Simulation summary

AsBiRb6 [P-6m2, No. 187]; MACE-MPA-0 (machine-learned potential); V/N 48.5 Å3/atom